cubic Ni2LiSi (Fm-3m) / TASK (remark: not checked against measurements) / product ρλ of resistivity and mean free path (constant mean free path): 6.27 ×10⁻¹⁶ Ω m²
CuAu-type IrNb, r2SCAN structure / LAK (remark: the lattice has imaginary phonons at 295 K in one or more functionals) / product ρλ of resistivity and mean free path (constant mean free path, along a): 5.79 ×10⁻¹⁶ Ω m² / product ρλ of resistivity and mean free path (constant mean free path, along c): 6.38 ×10⁻¹⁶ Ω m² / product ρλ of resistivity and mean free path (constant mean free path, from the conductivity's mean over directions): 5.98 ×10⁻¹⁶ Ω m²
tetragonal Rh3P2 (P-4m2), r2SCAN structure / PBEsol (remark: the lattice has imaginary phonons at 295 K in one or more functionals) / product ρλ of resistivity and mean free path (constant mean free path, along a): 16.3 ×10⁻¹⁶ Ω m² / product ρλ of resistivity and mean free path (constant mean free path, along c): 13.2 ×10⁻¹⁶ Ω m² / product ρλ of resistivity and mean free path (constant mean free path, from the conductivity's mean over directions): 15.1 ×10⁻¹⁶ Ω m²
CrB-type VB (Cmcm) / r2SCAN (VASP) (remark: not checked against measurements) / product ρλ of resistivity and mean free path (constant mean free path, along a): 17.9 ×10⁻¹⁶ Ω m² / product ρλ of resistivity and mean free path (constant mean free path, along b): 11.8 ×10⁻¹⁶ Ω m² / product ρλ of resistivity and mean free path (constant mean free path, along c): 11.8 ×10⁻¹⁶ Ω m² / product ρλ of resistivity and mean free path (constant mean free path, averaged over directions): 13.3 ×10⁻¹⁶ Ω m²
tetragonal CdPt5P (P4/mmm), r2SCAN structure / HSE06 / product ρλ of resistivity and mean free path (constant mean free path, along a): 16.3 ×10⁻¹⁶ Ω m² / product ρλ of resistivity and mean free path (constant mean free path, along c): 17.1 ×10⁻¹⁶ Ω m² / product ρλ of resistivity and mean free path (constant mean free path, from the conductivity's mean over directions): 16.5 ×10⁻¹⁶ Ω m²
rhombohedral Sn2Li5 (R-3m), r2SCAN structure / PBEsol / product ρλ of resistivity and mean free path (constant mean free path, along a): 23.7 ×10⁻¹⁶ Ω m² / product ρλ of resistivity and mean free path (constant mean free path, along c): 24.2 ×10⁻¹⁶ Ω m² / product ρλ of resistivity and mean free path (constant mean free path, from the conductivity's mean over directions): 23.9 ×10⁻¹⁶ Ω m²
La5Pb3As (P63/mcm), r2SCAN structure / r2SCAN with spin–orbit coupling (remark: its Fermi surface is small, so slight doping could change this greatly) / product ρλ of resistivity and mean free path (constant mean free path, along a): 475 ×10⁻¹⁶ Ω m² / product ρλ of resistivity and mean free path (constant mean free path, along c): 357 ×10⁻¹⁶ Ω m² / product ρλ of resistivity and mean free path (constant mean free path, from the conductivity's mean over directions): 428 ×10⁻¹⁶ Ω m²
Pd7P3 (R-3), r2SCAN structure / r2SCAN with spin–orbit coupling / product ρλ of resistivity and mean free path (constant mean free path, along a): 24.9 ×10⁻¹⁶ Ω m² / product ρλ of resistivity and mean free path (constant mean free path, along c): 21.8 ×10⁻¹⁶ Ω m² / product ρλ of resistivity and mean free path (constant mean free path, from the conductivity's mean over directions): 23.8 ×10⁻¹⁶ Ω m²
tetragonal Cu2Sc (I4/mmm) / TASK (remark: not checked against measurements) / product ρλ of resistivity and mean free path (constant mean free path, along a): 13.5 ×10⁻¹⁶ Ω m² / product ρλ of resistivity and mean free path (constant mean free path, along c): 16.3 ×10⁻¹⁶ Ω m² / product ρλ of resistivity and mean free path (constant mean free path, averaged over directions): 14.3 ×10⁻¹⁶ Ω m²
H-phase AlTi2N / RPBE (remark: not checked against measurements) / product ρλ of resistivity and mean free path (constant mean free path, along a): 14.5 ×10⁻¹⁶ Ω m² / product ρλ of resistivity and mean free path (constant mean free path, along c): 14.5 ×10⁻¹⁶ Ω m² / product ρλ of resistivity and mean free path (constant mean free path, averaged over directions): 14.5 ×10⁻¹⁶ Ω m²
MoPt (Pmma), r2SCAN structure, axes b < a < c / r2SCAN with spin–orbit coupling / product ρλ of resistivity and mean free path (constant mean free path, along a): 8.93 ×10⁻¹⁶ Ω m² / product ρλ of resistivity and mean free path (constant mean free path, along b): 7.67 ×10⁻¹⁶ Ω m² / product ρλ of resistivity and mean free path (constant mean free path, along c): 20.0 ×10⁻¹⁶ Ω m² / product ρλ of resistivity and mean free path (constant mean free path, from the conductivity's mean over directions): 10.3 ×10⁻¹⁶ Ω m²
Hf3Cu4Si2 (P-62m), r2SCAN structure / r2SCAN / product ρλ of resistivity and mean free path (constant mean free path, along a): 27.6 ×10⁻¹⁶ Ω m² / product ρλ of resistivity and mean free path (constant mean free path, along c): 26.3 ×10⁻¹⁶ Ω m² / product ρλ of resistivity and mean free path (constant mean free path, from the conductivity's mean over directions): 27.1 ×10⁻¹⁶ Ω m²